| crystal | case | functional | remark | result |
|---|---|---|---|---|
| SiO2(101) (α-cristobalite) with 4.9 F nm⁻² | ligand transfer F* + BCl3 → Cl* + BFCl2, which hands Cl to a top Si atom (originally bonded to 3 O and 1 F), 1.63 nm² cell | HSE06-D3(BJ)//r2SCAN+rVV10 | not checked against measurements | reactant adsorption energy before reaction (negative means binding) -0.36 eV; energy of the separated products relative to the separated reactants -0.12 eV; energy change from the separated reactants to the products as adsorbed, desorption not included -0.45 eV; desorption energy of the volatile product 0.32 eV |
| α-AlF3 (01-12) surface with one additional AlF3 unit on it | ligand transfer F* + HCOOH → HCOO* + HF, which hands HCOO to the added Al atom (originally bonded to 5 F), 1.92 nm² cell | r2SCAN+rVV10 | not checked against measurements | reactant adsorption energy before reaction (negative means binding) -2.16 eV; energy change from the separated reactants to the products as adsorbed, desorption not included -1.07 eV; energy of reaction from isolated reactants to desorbed products, with the surface in its most stable structure found -0.23 eV |
| bare monoclinic ZrO2(-111) | etch step SF6(g) → F (on 1 Zr) + F (on 2 Zr) + SF4 (on 1 Zr), where the SF4 is held only through its F, with no bond from its S to the surface (SF6 breaking its S-F bond), 1.33 nm² cell | r2SCAN+rVV10 | not checked against measurements | reactant adsorption energy before reaction (negative means binding) -0.44 eV |
| (0001) surface of fluorinated α-Al2O3, 15.3 F atoms/nm² | ligand transfer F* + Sn(acac)2 → acac* + SnF(acac), which hands acac to a top Al atom (originally bonded to 3 O and 3 F), 1.37 nm² cell | RPBE//r2SCAN+rVV10 | not checked against measurements | reactant adsorption energy before reaction (negative means binding) 0.42 eV; energy of the separated products relative to the separated reactants 1.87 eV |
| H-covered GaN(0001) | reaction NH3(g) + H* → NH2* + H2(g) (exchange with a surface group; the molecule's H atom bonds to the surface group's H atom, and the rest of the molecule stays on the surface) at a surface Ga atom, H on three top atoms in four, 1.05 nm² cell | RPBE//r2SCAN+rVV10 | not checked against measurements | reactant adsorption energy (negative if bound) -1.22 eV; reaction energy with both reactants and products at infinite separation -0.06 eV; E_rxn with the gaseous product still adsorbed, relative to the separated reactants -0.02 eV; desorption energy of the gas-phase product -0.04 eV |
| Si(111) whose top-layer Si atoms each carry one Cl | etch step H(g) → H (on the site's own Si), with the surface's Si-Si (the named bond) parted (the first reaction of H• near the Si-Si back bond of (*Si)2SiCl2; once the site has reacted with 1 Cl2), 1.15 nm² cell | HSE06-D3(BJ)//r2SCAN+rVV10 with a ωB97M-V cluster correction | not checked against measurements; an adsorbed atom starts beneath the surface; includes the strain of a crowded layer | reactant adsorption energy before reaction (negative means binding) 0.03 eV |
| adsorbate-free Cu(100) | reaction MoO2Cl2 → MoO2Cl* + Cl* (dissociative adsorption), 1.01 nm² cell | rev-vdW-DF2//r2SCAN+rVV10 | not checked against measurements | reactant adsorption energy (negative if bound) -1.40 eV; reaction energy relative to the separated reactants -1.45 eV; energy of the product at the best site found, relative to the separated reactants -1.70 eV |
| amorphous-state HfF4 | ligand transfer F* + Hhfac → hfac* + HF, which hands hfac to a top Hf atom (originally bonded to 6 F), 1.39 nm² cell | RPBE//r2SCAN+rVV10 | not checked against measurements; one site of one small amorphous model | reactant adsorption energy before reaction (negative means binding) 0.14 eV; energy change from the separated reactants to the products as adsorbed, desorption not included 1.44 eV; energy of reaction from isolated reactants to desorbed products, with the surface in its most stable structure found 0.18 eV |
| bare m-HfO2(-111) surface | etch step Cl2(g) → Cl (on 1 Hf and 1 O) + Cl (on 1 Hf) (Cl2 breaking its Cl-Cl bond), 1.31 nm² cell | HSE06-D3(BJ)//r2SCAN+rVV10 | not checked against measurements | reactant adsorption energy before reaction (negative means binding) -0.66 eV; reaction energy from the separated reactants to the product -0.99 eV |
| bare germanium (001) wafer surface, 2×1 reconstructed | reaction SiH3CH3(g) → SiH2CH3* + H* (dissociative adsorption; SiH2CH3 goes to the Sn atom and H to the Ge atom) at neighbouring atoms of two dimers in one row (bare Ge and bare Sn), 2.56 nm² cell | r2SCAN+rVV10 | not checked against measurements | reactant adsorption energy (negative if bound) -0.49 eV; reaction energy relative to the separated reactants -1.06 eV |
| (0001) surface of LaF3 | ligand transfer F* + SiCl4 → Cl* + SiFCl3, which hands Cl to a top La atom (originally bonded to 9 F), 1.33 nm² cell | ωB97M-V//r2SCAN+rVV10 | not checked against measurements; other bonds change too | reactant adsorption energy before reaction (negative means binding) -0.70 eV; energy of the separated products relative to the separated reactants -0.74 eV; energy change from the separated reactants to the products as adsorbed, desorption not included -1.42 eV; desorption energy of the volatile product 0.68 eV |
| hydrogen-passivated germanium (110) surface | reaction GeH4(g) + H* → GeH3* + H2(g) (exchange with a surface group; the molecule's Ge atom gives one of its own H atoms to the leaving group, and takes the surface's) at a surface Ge atom, 1.36 nm² cell | r2SCAN+rVV10 | not checked against measurements | reactant adsorption energy (negative if bound) -0.14 eV; reaction energy with both reactants and products at infinite separation -0.37 eV; E_rxn with the gaseous product still adsorbed, relative to the separated reactants -0.41 eV; desorption energy of the gas-phase product 0.03 eV |
| clean Si(001)-(2×1) with a single substitutional C in the top layer, at the nearest equivalent site not directly bonded to the reaction site | reaction Si2H6(g) → Si2H5* + H* (dissociative adsorption) at the two atoms of one dimer (bare Si and bare Si), 2.36 nm² cell | RPBE//r2SCAN+rVV10 | not checked against measurements | reactant adsorption energy (negative if bound) 0.12 eV; reaction energy relative to the separated reactants -1.67 eV |
| fluorinated (010)-oriented beta-phase Ga2O3, fluorine areal density 11.6×10¹⁴ cm⁻² | ligand transfer F* + Hacac → acac* + HF, which hands acac to a top Ga atom (originally bonded to 3 F and 2 O), 1.37 nm² cell | r2SCAN+rVV10 | not checked against measurements; the surface is metastable, as it has a lower form | reactant adsorption energy before reaction (negative means binding) -2.06 eV; energy of the separated products relative to the separated reactants -0.84 eV; energy change from the separated reactants to the products as adsorbed, desorption not included -1.61 eV; desorption energy of the volatile product 0.77 eV; energy of reaction from isolated reactants to desorbed products, with the surface in its most stable structure found -1.06 eV |
| H-covered Si(001)-2×1 | reaction GeH3SiH3(g) + H* → SiH3* + GeH4(g) (exchange with a surface group; the two bonds swap partners) at a surface Ge atom next to Ge, 2.36 nm² cell | rev-vdW-DF2//r2SCAN+rVV10 | not checked against measurements | E_ads before reaction (negative = bound) -0.36 eV; E_rxn (non-interacting reactants to non-interacting products) -0.31 eV; net energy change for adsorption plus surface reaction, starting from separated reactants and excluding product desorption -0.47 eV; E_des of the gas-phase product 0.16 eV |
| TiN(100) at zero adsorbate coverage | etch step NF3(g) → 2 F (each on 1 Ti) + NF (on 2 Ti) (NF3 breaking its N-F bond), 1.16 nm² cell | RPBE//r2SCAN+rVV10 | not checked against measurements | reactant adsorption energy before reaction (negative means binding) 0.16 eV; reaction energy from the separated reactants to the product -6.01 eV |
| bare rutile TiO2(110) | etch step CH3Cl(g) → CH3 (on 1 O) + Cl (on 1 Ti) (CH3Cl breaking its C-Cl bond), 1.15 nm² cell | r2SCAN+rVV10 | not checked against measurements; sensitive to the slab's thickness | reactant adsorption energy before reaction (negative means binding) -0.71 eV; reaction energy from the separated reactants to the product -1.37 eV |
| β-Si3N4(0001) with 6.0 Cl and 6.0 NH per nm² | etch step (*N)2(*NH)SiCl + HCl(g) → (*N)2SiCl2···*NH2 (HCl adding across the Si-N back bond (to *NH)), 1.50 nm² cell | HSE06-D3(BJ)//r2SCAN+rVV10 with a ωB97M-V cluster correction | not checked against measurements | E_ads of the reactant (negative if bound) -0.16 eV; reaction energy from separated reactants to product 1.80 eV |
| clean GaAs(001)-β2(2×4) | reaction AsH3(g) → AsH2* + H* (dissociative adsorption; AsH2 goes to the Ga atom and H to the As atom) at a threefold atom at the trench's edge and the dimer atom that it bears (bare Ga and bare As), 2.55 nm² cell | rev-vdW-DF2//r2SCAN+rVV10 | not checked against measurements | reactant adsorption energy (negative if bound) -0.52 eV; reaction energy relative to the separated reactants -0.75 eV |
| H-covered AlN(0001)-2×2 with N adatoms | reaction AlCl3(g) + H* → AlCl2* + HCl(g) (exchange with a surface group; the molecule's Cl atom bonds to the surface group's H atom, and the rest of the molecule stays on the surface) at a surface N adatom, 1.00 nm² cell | HSE06-D3(BJ)//r2SCAN+rVV10 | not checked against measurements | reactant adsorption energy (negative if bound) -2.27 eV; reaction energy with both reactants and products at infinite separation -0.18 eV |
| clean Si0.25Ge0.75(001)-(2×1) surface | reaction PH3(g) → PH2* + H* (dissociative adsorption) at the two atoms of one dimer (bare Si and bare Si), 2.51 nm² cell | r2SCAN+rVV10 | not checked against measurements; one random arrangement of the alloy | reactant adsorption energy (negative if bound) -1.29 eV; reaction energy relative to the separated reactants -2.33 eV |
| otherwise H-covered Si(001)-2×1 | reaction SiHCl3(g) → SiHCl2* + Cl* (dissociative adsorption; SiHCl2 goes to the P atom and Cl to the Si atom) at the two atoms of one dimer (bare Si and bare P), 2.36 nm² cell | RPBE//r2SCAN+rVV10 | not checked against measurements | reactant adsorption energy (negative if bound) 0.26 eV; reaction energy relative to the separated reactants 0.26 eV |
| clean Si0.75Ge0.25(001)-(2×1) surface, pseudomorphically strained to Si (−1.0% strain) | reaction SiH3CH3(g) → SiH2CH3* + H* (dissociative adsorption) at the two atoms of one dimer (bare Ge and bare Ge), 2.36 nm² cell | rev-vdW-DF2//r2SCAN+rVV10 | not checked against measurements; one random arrangement of the alloy | reactant adsorption energy (negative if bound) -0.48 eV; reaction energy relative to the separated reactants -1.35 eV |
| bare InP(110) | reaction H2S(g) → SH* + H* (dissociative adsorption; SH goes to the In atom and H to the P atom) at two bonded surface atoms (bare In and bare P), 1.47 nm² cell | r2SCAN+rVV10 | not checked against measurements | E_ads before reaction (negative = bound) -0.89 eV; reaction energy relative to the separated reactants -1.16 eV |